Calculations on Mg3RhGa2 (space group Immm) with r2SCAN yield a Rh-4d N(E_F) per eV per Rh atom of 0.75, a Ga-4s N(E_F) per eV per Ga atom of 0.071 and a Ga-4p N(E_F) per eV per Ga atom of 0.60.
Calculations on Zr3PdPt2Zn2In (space group Amm2) with r2SCAN yield a Zr-4d N(E_F) per eV per Zr atom of 0.86, a Pd-4d N(E_F) per eV per Pd atom of 0.17, a Pt-5d N(E_F) per eV per Pt atom of 0.17, a Zn-3d N(E_F) per eV per Zn atom of 0.009, an In-5s N(E_F) per eV per In atom of 0.051 and an In-5p N(E_F) per eV per In atom of 0.50.
Calculations on Mg5AgAu4 (space group P4/mmm) with r2SCAN yield an Ag-4d N(E_F) per eV per Ag atom of 0.027 and an Au-5d N(E_F) per eV per Au atom of 0.046.
Calculations on Fe4NiGe2 (space group R-3m) with r2SCAN yield a Fe-3d N(E_F) per eV per Fe atom of 0.34, a Ni-3d N(E_F) per eV per Ni atom of 0.27, a Ge-4s N(E_F) per eV per Ge atom of 0.043 and a Ge-4p N(E_F) per eV per Ge atom of 0.22.